Task: estimate the r2SCANh result for Sr2SnGe3(PO4)6 in No. 8.
Answer: magnetic moment 0.00 μB/atom

Q: What does r2SCAN+U give for Ni13FeO14 in No. 2?
A: The volume is 9.2 Å³/atom.